hybrid DFT (HSE06) run on a-InGaZnO4 model prepared by cooling at 270 K/ps, O vacancy holding one H (charge 0; as H on metal; the missing O was bonded to 1 In and 2 Ga; nearest metals Ga at 1.7 Å, Ga at 1.7 Å, Zn at 2.9 Å, In at 3.4 Å and Zn at 3.5 Å) (remark: not checked against measurements; a learned potential made the glass) finished: ΔE vs. the mean of the q+1 and q−1 charge states (state q never stable if ΔE > 0) = 0.60 eV